Simulation summary

* As jump NH (O site) → Si⁴⁺ → O at SiO2/Si(111) (model D, around site 27, Si-O-Si = 148° and 131°): PET-MAD (a learned potential) formation energy relative to the atom in crystalline Si 5.82 eV, energy change in the hop -0.482 eV
* Ge jump along O–Sn–O at Si(001)/SiO2 with interface roughness (Sn replacing Si⁴⁺, around 12, Si–O–Si bond angles of 132° and 131°): PET-MAD (a learned potential) formation energy relative to the atom in crystalline Si 0.833 eV, energy change in the hop 1.05 eV
* Ge hopping along O-Si⁴⁺-O at a Si(001)/SiO2 interface, model A (around 19: Si-O-Si 144° and 155°): HSE formation energy relative to the atom in crystalline Si 2.91 eV, energy change in the hop 1.24 eV, migration barrier 1.88 eV
* interfacial Si migration in Si(110)/SiO2 (model G, entry 55, route Si(0)-C-O, C-substituted Si(+1) site, Si-Si = 2.34 Å, Si-O-Si = 150 deg, strain = +1.0%): HSE formation energy relative to the atom in crystalline Si 2.73 eV, energy change in the hop -2.45 eV
* Si hopping along O-Pb(for Si⁴⁺)-O at a rough Si(001)/SiO2 interface (around 25: Si-O-Si 146° and 135°): PET-MAD (a learned potential) formation energy relative to the atom in crystalline Si -3.82 eV, energy change in the hop 3.74 eV
* Pb hop via Si³⁺-O-Si⁴⁺ at the Si(110)–SiO2 interface (model A, crossing site 18, ∠Si-O-Si = 143°, ε = -0.1%): PET-MAD (a learned potential) formation energy relative to the atom in crystalline Si 1.84 eV, energy change in the hop 0.0245 eV
* B diffusion via Si⁰–Sn–O (substitutional Sn on the Si²⁺ site) at the SiO2/Si(001) interface (model A, entry 32, d(Si–Si) = 2.36 Å, ∠Si–O–Si = 142°): PET-MAD (a learned potential) formation energy relative to the atom in crystalline Si 2.61 eV, energy change in the hop -0.759 eV
* P hopping along Si⁰-Si²⁺-O at a Si(110)/SiO2 interface, model E (entry 30: Si-Si 2.35 Å, Si-O-Si 138°): HSE formation energy relative to the atom in crystalline Si 4.82 eV, energy change in the hop -2.39 eV, migration barrier 0 eV
* Si¹⁺→O→Si⁴⁺ jump of Be in SiO2/Si(110) interface structure C (crossing no. 10, θ(Si–O–Si) = 135°): HSE06 (VASP, on relaxed structures) formation energy relative to the atom in crystalline Si -0.995 eV, migration barrier 2.32 eV
* arsenic migrating across the O–Si(IV)–O unit around site 4 at a thick interface between Si(001) and SiO2 (model F, 127° and 132° Si–O–Si bridges) under an applied strain of +4.0%: PET-MAD (a learned potential) formation energy relative to the atom in crystalline Si 3.96 eV, energy change in the hop 2.37 eV
* P hopping along Si³⁺-O-Ge(for Si⁴⁺) at a Si(001)/SiO2 interface, model A (across 28: Si-O-Si 167°): HSE formation energy relative to the atom in crystalline Si 4.53 eV, migration barrier 0.325 eV
* sulfur moving along the O–Si(IV)–CH2 path in the amorphous SiO2 network (CH2 replacing oxygen, model E, around 100, 136° and 129° Si–O–Si angles): PET-MAD (a learned potential) formation energy relative to the atom in crystalline Si 2.03 eV, migration barrier 0.981 eV
* Ga migration along the Si³⁺–O–Si⁴⁺ bridge at the Si(001)/SiO2 interface (model B, across site 2, ∠Si–O–Si = 125°) under +4.0% strain: r2SCAN (CP2K, on a learned potential's structure, mesh: 2) formation energy relative to the atom in crystalline Si 2.75 eV, energy change in the hop -0.244 eV
* O hopping along Si³⁺-BH(for O)-Ge(for Si⁴⁺) at a Si(110)/SiO2 interface, model D (across 28: Si-O-Si 158°): PET-MAD (a learned potential) formation energy relative to the atom in crystalline Si -1.42 eV, energy change in the hop 1.84 eV
* Na diffusion via the O–As–O path in a-SiO2 with As on the Si⁴⁺ site (model D, around site 16, ∠Si–O–Si = 115° and 123°): PET-MAD (a learned potential) formation energy relative to the atom in crystalline Si -4.77 eV, energy change in the hop 0.173 eV
* Ar diffusion via the O–Si⁴⁺–O path around site 5 (∠Si–O–Si = 124° and 117°) in Si(111)/SiO2 interface model A at a strain of -2.4%: HSE06 (VASP, on relaxed structures) formation energy relative to the atom in crystalline Si -5.16 eV, energy change in the hop -1.14 eV
* interfacial O-Si⁴⁺-O hop of Tl in Si(001)/SiO2 (rough interface, site 19, θ(Si-O-Si) = 142°, 132°): PET-MAD (a learned potential) formation energy relative to the atom in crystalline Si -2.19 eV, migration barrier 5.70 eV
* Si hopping along O-Si⁴⁺-O at a Si(001)/SiO2 interface, model A (around 32: Si-O-Si 167° and 165°) at +0.7% strain: PET-MAD (a learned potential) formation energy relative to the atom in crystalline Si 4.58 eV, migration barrier 0.647 eV
* Te hopping along As(for O)-Si⁴⁺-CH2(for O) in amorphous SiO2, model E (around 31: Si-O-Si 120° and 120°): r2SCAN (VASP, on a learned potential's structure) formation energy relative to the atom in crystalline Si -2.15 eV, migration barrier 3.91 eV
* Zn hopping along O-Si⁴⁺-O in amorphous SiO2, model A (around 80: Si-O-Si 138° and 171°) at +4.0% strain: PET-MAD (a learned potential) formation energy relative to the atom in crystalline Si 1.93 eV, energy change in the hop 0.298 eV
* O hopping along Si³⁺-Si³⁺-NH(for O) at a Si(001)/SiO2 interface, model B (entry 50: Si-Si 2.26 Å, Si-O-Si 151°) at +2.0% strain: PET-MAD (a learned potential) formation energy relative to the atom in crystalline Si -2.00 eV, energy change in the hop 4.60 eV
* Pt hopping along Si⁴⁺-O-Si⁴⁺ in amorphous SiO2, model F (across 16: Si-O-Si 126°): HSE06 (VASP, on relaxed structures) formation energy relative to the atom in crystalline Si 4.22 eV, energy change in the hop -1.01 eV
* H hopping along O-Si⁴⁺-O at a thick Si(001)/SiO2 interface, model A (around 1: Si-O-Si 119° and 150°) at -1.5% strain: PET-MAD (a learned potential) formation energy relative to the atom in crystalline Si -0.188 eV, migration barrier 0.983 eV
* Si hopping along Si²⁺-S(for O)-Si⁴⁺ at a Si(001)/SiO2 interface, model A (across 19: Si-O-Si 144°): r2SCAN (CP2K, on a learned potential's structure, mesh: 2) formation energy relative to the atom in crystalline Si 3.75 eV, energy change in the hop 0.215 eV
* O jump along Si³⁺–(SiH2)_O–Si⁴⁺ at the SiO2/Si(111) interface (model A, across, no. 22, θ(Si–O–Si) = 141°, strain ε = -2.4%): r2SCAN (VASP, on a learned potential's structure) formation energy relative to the atom in crystalline Si -1.10 eV, energy change in the hop -0.580 eV
* nitrogen diffusion hop along Si⁰–Si¹⁺–O in SiO2/Si(111) interface model A (entry 50, d(Si–Si) = 2.40 Å, ∠Si–O–Si = 142°): PET-MAD (a learned potential) formation energy relative to the atom in crystalline Si -1.59 eV, energy change in the hop 3.12 eV
* As hopping along Ge(for Si³⁺)-O-Si⁴⁺ at a Si(111)/SiO2 interface, model A (across 25: Si-O-Si 142°) at -5.0% strain: PET-MAD (a learned potential) formation energy relative to the atom in crystalline Si 2.62 eV, energy change in the hop 1.27 eV
* Si hopping along Ge(for Si³⁺)-O-Hf(for Si⁴⁺) at a Si(110)/SiO2 interface, model A (across 18: Si-O-Si 143°) at -0.1% strain: PET-MAD (a learned potential) formation energy relative to the atom in crystalline Si 0.776 eV, energy change in the hop -0.864 eV
* Sb hopping along O-Si⁴⁺-O at a Si(111)/SiO2 interface, model D (around 24: Si-O-Si 145° and 134°): PET-MAD (a learned potential) formation energy relative to the atom in crystalline Si 3.81 eV, energy change in the hop 1.37 eV
* Se diffusion in a-SiO2 via the Si⁴⁺–O–Al path with Al replacing Si⁴⁺ (model B, across 2, ∠Si–O–Si = 117°): PET-MAD (a learned potential) formation energy relative to the atom in crystalline Si 1.32 eV, energy change in the hop -0.597 eV
* Tl hopping along Sn(for Si¹⁺)-O-Si⁴⁺ at a Si(110)/SiO2 interface, model A (across 33: Si-O-Si 160°) at -3.8% strain: PET-MAD (a learned potential) formation energy relative to the atom in crystalline Si 0.0668 eV, energy change in the hop 1.18 eV
* Se hopping along O-Si⁴⁺-O at a Si(001)/SiO2 interface, model B (around 21: Si-O-Si 150° and 141°): HSE formation energy relative to the atom in crystalline Si 2.20 eV, energy change in the hop -0.993 eV, migration barrier 0.416 eV